Simulation summary

[r2SCAN+U] RaGdMn₂O₅ [P4/mmm]: absorption of a small sphere in water (400 to 700 nm) = 2.4 μm²/μm³, absorption of a small sphere in water (700 to 1350 nm) = 18 μm²/μm³
[DFT-r2SCAN] CaAuZn₁₁ [C2/m]: absorption of a small sphere in water (400 to 700 nm) = 11 μm²/μm³, absorption of a small sphere in water (700 to 1350 nm) = 2.8 μm²/μm³
[DFT-r2SCAN] Ca₄AgIn₁₂ [Im-3m]: absorption of a small sphere in water (400 to 700 nm) = 14 μm²/μm³, absorption of a small sphere in water (700 to 1350 nm) = 2.3 μm²/μm³
[r2SCAN+rVV10] Sr2Bi3 [Pnna]: absorption of a small sphere in water (400 to 700 nm) = 18 μm²/μm³, absorption of a small sphere in water (700 to 1350 nm) = 6.4 μm²/μm³
[DFT-r2SCAN] Zr₃CoAl₃Si₂ [P-62m]: absorption of a small sphere in water (400 to 700 nm) = 11 μm²/μm³, absorption of a small sphere in water (700 to 1350 nm) = 3.9 μm²/μm³
[DFT-r2SCAN] NiRh₂Ir [I4/mmm]: absorption of a small sphere in water (400 to 700 nm) = 6.9 μm²/μm³, absorption of a small sphere in water (700 to 1350 nm) = 1.5 μm²/μm³
[DFT-r2SCAN] Ni₂Cu₂Zn₇ [Imm2]: absorption of a small sphere in water (400 to 700 nm) = 17 μm²/μm³, absorption of a small sphere in water (700 to 1350 nm) = 3.5 μm²/μm³
[DFT-r2SCAN] SrRhAs2 [Cmcm]: absorption of a small sphere in water (400 to 700 nm) = 23 μm²/μm³, absorption of a small sphere in water (700 to 1350 nm) = 8.6 μm²/μm³
[DFT-r2SCAN] Ti₅Bi [P-62m]: absorption of a small sphere in water (400 to 700 nm) = 13 μm²/μm³, absorption of a small sphere in water (700 to 1350 nm) = 4.0 μm²/μm³
[DFT-r2SCAN] Sc₂Cu₃ [Cmce]: absorption of a small sphere in water (400 to 700 nm) = 23 μm²/μm³, absorption of a small sphere in water (700 to 1350 nm) = 4.9 μm²/μm³
[DFT-r2SCAN] SrAg₄Si₂ [Cmmm]: absorption of a small sphere in water (400 to 700 nm) = 24 μm²/μm³, absorption of a small sphere in water (700 to 1350 nm) = 8.3 μm²/μm³
[DFT-r2SCAN] HfNbAu [P4/nmm]: absorption of a small sphere in water (400 to 700 nm) = 11 μm²/μm³, absorption of a small sphere in water (700 to 1350 nm) = 5.9 μm²/μm³
[DFT-r2SCAN] Ca₂IrAu₃Ga₄ [P-4m2]: absorption of a small sphere in water (400 to 700 nm) = 24 μm²/μm³, absorption of a small sphere in water (700 to 1350 nm) = 4.2 μm²/μm³
[DFT-r2SCAN] V7Ga [I4/mmm]: absorption of a small sphere in water (400 to 700 nm) = 11 μm²/μm³, absorption of a small sphere in water (700 to 1350 nm) = 3.7 μm²/μm³
[DFT-r2SCAN] BaRh₂Si₂ [Fddd]: absorption of a small sphere in water (400 to 700 nm) = 23 μm²/μm³, absorption of a small sphere in water (700 to 1350 nm) = 8.8 μm²/μm³
[DFT-r2SCAN] Nb5Ga4 [P63/mcm]: absorption of a small sphere in water (400 to 700 nm) = 13 μm²/μm³, absorption of a small sphere in water (700 to 1350 nm) = 4.0 μm²/μm³
[DFT-r2SCAN] Y₂WIr₃ [P6₃/mmc]: absorption of a small sphere in water (400 to 700 nm) = 11 μm²/μm³, absorption of a small sphere in water (700 to 1350 nm) = 4.3 μm²/μm³
[DFT-r2SCAN] Mg4Ag2Au3 [C2/m]: absorption of a small sphere in water (400 to 700 nm) = 16 μm²/μm³, absorption of a small sphere in water (700 to 1350 nm) = 2.0 μm²/μm³
[DFT-r2SCAN] Sc₄PdAl₃ [P4/mmm]: absorption of a small sphere in water (400 to 700 nm) = 17 μm²/μm³, absorption of a small sphere in water (700 to 1350 nm) = 4.4 μm²/μm³
[DFT-r2SCAN] Ca₂LaAg₂Al₇ [R-3m]: absorption of a small sphere in water (400 to 700 nm) = 14 μm²/μm³, absorption of a small sphere in water (700 to 1350 nm) = 4.7 μm²/μm³
[DFT-r2SCAN] Ba3Au2In3 [Cmcm]: absorption of a small sphere in water (400 to 700 nm) = 21 μm²/μm³, absorption of a small sphere in water (700 to 1350 nm) = 8.5 μm²/μm³
[DFT-r2SCAN] Ta₆NbW₂ [C2/m]: absorption of a small sphere in water (400 to 700 nm) = 14 μm²/μm³, absorption of a small sphere in water (700 to 1350 nm) = 5.3 μm²/μm³
[DFT-r2SCAN] Ba₄Ag [Pm-3m]: absorption of a small sphere in water (400 to 700 nm) = 66 μm²/μm³, absorption of a small sphere in water (700 to 1350 nm) = 7.3 μm²/μm³
[DFT-r2SCAN] Zr₃Ta [Pmmn]: absorption of a small sphere in water (400 to 700 nm) = 14 μm²/μm³, absorption of a small sphere in water (700 to 1350 nm) = 4.3 μm²/μm³